crystal; symmetry; theory; incompressibility [GPa]
Ca3Ni6Si2; Im-3m; r2SCAN; 105
CoSn2; Cmce; r2SCAN; 74
LuMnSi; Pnma; r2SCAN; 92
Y2IrPtGa4; Amm2; r2SCAN; 112
PdSbTe4; P2/m; r2SCAN+rVV10; 51
Pt6GaSb; P4/mmm; r2SCAN; 224
ScO; P6_3/m; r2SCAN; 113
Hf4AlC2Se; P-6m2; r2SCAN; 154
ZnBeS2; Cm; r2SCAN; 86
Cu(NO3)2; Pmn2_1; r2SCAN; 17
TaNiPtCu; I-4m2; r2SCAN; 241
Y2MgZn4Al3; P-4m2; r2SCAN; 77